{"compound": "Sb-doped a-Ti₀.₅₀Si₀.₅₀/Si contact (sample 7, dopant on Si site 1 in plane 3, with 4 Si neighbors)", "method": "DFT-r2SCAN", "volume change on adding the dopant [Å³]": 8.40, "residual energy after dopant removal [eV]": 0.00051, "magnitude of the residual volume change after removing the dopant [Å³]": 0.051}
{"compound": "sample 3 of Si₀.₅Ge₀.₅ contacted by amorphous Ti₀.₃₃(Si,Ge)0.67 with the Si atom at site 1 of plane 3 (adjacent to 1 Ge and 3 Si) replaced by Ga", "method": "DFT-r2SCAN", "volume change on adding the dopant [Å³]": 1.61, "residual energy after dopant removal [eV]": 0.00057, "magnitude of the residual volume change after removing the dopant [Å³]": 0.23}
{"compound": "As_i in the a-Ti₀.₅₀Si₀.₅₀ layer of a contact to Si (site 3, coordination 1 Ti + 6 Si, wide sample #2)", "method": "DFT-r2SCAN", "volume change on adding the dopant [Å³]": 20.9, "residual energy after dopant removal [eV]": -0.00043, "magnitude of the residual volume change after removing the dopant [Å³]": 0.063}
{"compound": "sample 13 of Si₀.₅Ge₀.₅ contacted by amorphous Ti₀.₅₀(Si,Ge)0.50 with the Si atom at site 1 of plane 1 (adjacent to 2 Ge and 2 Si) replaced by B", "method": "DFT-r2SCAN", "volume change on adding the dopant [Å³]": -11.2, "residual energy after dopant removal [eV]": 0.00011, "magnitude of the residual volume change after removing the dopant [Å³]": 0.26}